According to PET-OMat-S (machine-learned potential), N2 Sc2 Ti1 in No. 71 (remark: without LO-TO splitting) has a highest zone-center phonon of 541 cm⁻¹.
According to GGA-PBEsol, Li1 V1 Zr1 in No. 129 (at 2.5 GPa) (remark: without LO-TO splitting) has a highest zone-center phonon of 376 cm⁻¹.
At the GGA-PBEsol level, α-magnesium hydride (at 4.5 GPa) (remark: without LO-TO splitting) shows a highest zone-center phonon of 1602 cm⁻¹.
According to r²SCAN, Fe2 Pd1 Pt1 in No. 123 (remark: without LO-TO splitting) has a highest zone-center phonon of 245 cm⁻¹.
At the GGA-PBEsol level, Ag6 Al1 Ga3 La2 in No. 187 (remark: without LO-TO splitting) shows a highest zone-center phonon of 285 cm⁻¹.
According to PET-OMat-S (machine-learned potential), cobalt digermanide in No. 64 (+0.75% isotropic strain within the (001) plane) (remark: without LO-TO splitting) has a highest zone-center phonon of 268 cm⁻¹.
At the r²SCAN level, MgY3N in Pm-3m (-1.5% biaxial strain in the (001) plane) (remark: without LO-TO splitting) shows a highest zone-center phonon of 358 cm⁻¹.
At the HSE level, Al2 Ga1 In1 P2 Sb2 in No. 3 (+1.2% isotropic strain within the (001) plane) (remark: without LO-TO splitting) shows a highest zone-center phonon of 375 cm⁻¹.
According to HSE, Co1 In1 Mn2 in No. 216 (remark: not the ground state; without LO-TO splitting) has a highest zone-center phonon of 214 cm⁻¹.
According to vdW-DF3-opt2, trichloroborane in No. 176 (at 1 GPa) (remark: without LO-TO splitting) has a highest zone-center phonon of 903 cm⁻¹.
According to GGA-PBEsol, CaLaIn4 in Imm2 (remark: without LO-TO splitting) has a highest zone-center phonon of 164 cm⁻¹.
At the r²SCAN level, Mg4 S1 Te3 in No. 38 (remark: without LO-TO splitting) shows a highest zone-center phonon of 304 cm⁻¹.
According to GGA-PBEsol, Ag2 Ba1 Sn2 in No. 139 (-1.5% isotropic strain within the (100) plane) (remark: without LO-TO splitting) has a highest zone-center phonon of 168 cm⁻¹.
According to GGA-PBEsol, Ba2TiSnS6 in Fm-3m (remark: without LO-TO splitting) has a highest zone-center phonon of 412 cm⁻¹.
At the GGA-PBEsol level, La4O in Pm-3m (remark: without LO-TO splitting) shows a highest zone-center phonon of 284 cm⁻¹.
At the GGA-PBEsol level, Ir1 Mg1 Rh1 Sc1 in No. 216 (remark: without LO-TO splitting) shows a highest zone-center phonon of 315 cm⁻¹.
According to PET-OMat-S (machine-learned potential), As1 Br6 Li2 Na1 in No. 148 (remark: without LO-TO splitting) has a highest zone-center phonon of 278 cm⁻¹.
According to GGA-PBEsol, As2 La1 Ni2 in No. 139 (-0.75% isotropic strain within the (001) plane) (remark: without LO-TO splitting) has a highest zone-center phonon of 251 cm⁻¹.
According to r²SCAN, WNbC2 in Pmm2 (remark: without LO-TO splitting) has a highest zone-center phonon of 643 cm⁻¹.
According to HSE, Cd1 S1 Sn1 Te1 in No. 25 (using the CdHgSTe cell parameters) (remark: without LO-TO splitting) has a highest zone-center phonon of 269 cm⁻¹.
At the r²SCAN level, Al1 As5 B4 in No. 160 (remark: without LO-TO splitting) shows a highest zone-center phonon of 689 cm⁻¹.
At the MACE-MPA-0 (machine-learned potential) level, Be1 Ge2 P4 Pb1 in No. 82 (using the BeCdGe2P4 cell parameters) (remark: without LO-TO splitting) shows a highest zone-center phonon of 562 cm⁻¹.
According to HSE, Cs1 F6 Rb2 Sb1 in No. 146 (remark: without LO-TO splitting) has a highest zone-center phonon of 461 cm⁻¹.
At the HSE level, Ag2 Cu2 Te4 Ti1 in No. 121 (-0.75% isotropic strain within the (001) plane) (remark: without LO-TO splitting) shows a highest zone-center phonon of 278 cm⁻¹.